* Mn3GeO5 (P-31m): r2SCAN+U magnetization M 0.00 μB/atom
* SOF2 (P212121): r2SCAN+D4 magnetization M 0.00 μB/atom
* sodium auride (Fm3̄m): DFT-PBE E_f -0.14 eV atom⁻¹
* Ti₃CrFe₄ (Im3̄m): DFT-PBEsol maximum magnetic moment on an individual atom 1.37 μB, saturation magnetisation μ_0M_s 0.23 T, magnitude of the spin polarization at the Fermi level 83 %, energy advantage of parallel spin alignment over the best alternative arrangement 39 meV per magnetic atom
* defect chalcopyrite HgAl₂S₄: HSEsol calculated band-gap energy 3.22 eV
* Cs₂TiAl₂As₄ (P4₂/mcm): r2SCAN+rVV10 calculated density 4.29 g cm⁻³, ΔE vs. competing phases 12 meV per atom, cohesive energy (E_coh) 3.69 eV atom⁻¹
* VO(AsO4) (P4/n), element: Li: DFT-r2SCAN average Li insertion potential 3.36 V, theoretical specific capacity for lithium insertion 126 mAh/g
* SrPdCd₂ (Cmcm): DFT-r2SCAN cell volume per atom 24.1 Å³/atom
* VReCl₆ (P3̄1m): DFT-HSE06 Eg (HSE06) 1.30 eV
* CeFe₄Pd₁₁ (C2/m): DFT-r2SCAN (remark: the magnetic order is undecided) maximum magnetic moment on an individual atom 3.58 μB, saturation magnetisation μ_0M_s 0.78 T, magnitude of the spin polarization at the Fermi level 52 %, energy advantage of parallel spin alignment over the best alternative arrangement 0.0 meV per magnetic atom
* Li₄LaAl₈ (I4/mmm): DFT-PBE calculated density 2.65 g cm⁻³, ΔE vs. competing phases 28 meV per atom, cohesive energy (E_coh) 3.16 eV atom⁻¹, DOS at the Fermi level 0.47 per eV per atom
* Hg₂AsF₆ (P2₁/c): DFT-r2SCAN calculated density 6.36 g cm⁻³, ΔE vs. competing phases -2 meV per atom, cohesive energy (E_coh) 2.91 eV atom⁻¹
* KLiTe (P6₃/mmc): DD-RSH-CAM with spin-orbit coupling calculated DD-RSH-CAM minimum direct gap minus fundamental gap 0.00 eV
* Zr₂WRe₃ (P6₃/mmc): DFT-PBE calculated density 14.32 g cm⁻³, ΔE vs. competing phases 1 meV per atom, cohesive energy (E_coh) 7.69 eV atom⁻¹, DOS at the Fermi level 0.98 per eV per atom
* K5Ni2F12 (R-3m): r2SCAN+U cell volume per atom 15.7 Å³/atom
* ScAl3N4 (Pm): DFT-HSE06 calculated minimum direct band gap 5.07 eV